Simulation summary

TlLiCl₂ (Cmcm, #63); SevenNet-l3i5 (machine-learned potential); VRH shear modulus G 6.51 GPa; E_Hill 17.79 GPa; VRH Poisson's ratio 0.366; polycrystalline longitudinal sound velocity 2.659 km/s; aggregate shear-wave velocity VS 1.221 km/s; θD from elastic constants 136.8 K
Cr₂TaN (Cmmm, #65); MACE-MPA-0 (machine-learned potential); VRH shear modulus G 93.07 GPa; E_Hill 241.6 GPa; VRH Poisson's ratio 0.298; polycrystalline longitudinal sound velocity 5.506 km/s; aggregate shear-wave velocity VS 2.954 km/s; θD from elastic constants 433.4 K
Ag₂Hf (P4/nmm, #129); GGA-PBEsol; VRH shear modulus G 40.07 GPa; E_Hill 108.1 GPa; stiffness matrix element C11 165.1 GPa; stiffness matrix element C12 83.02 GPa; stiffness matrix element C13 111.5 GPa; stiffness matrix element C33 133.3 GPa
Au₂IrAg₃ (P4/mmm, #123); PET-OMAD-S (machine-learned potential); VRH shear modulus G 45.09 GPa; E_Hill 123.6 GPa; stiffness matrix element C11 258.2 GPa; stiffness matrix element C12 109.2 GPa; stiffness matrix element C13 130.0 GPa; stiffness matrix element C33 186.0 GPa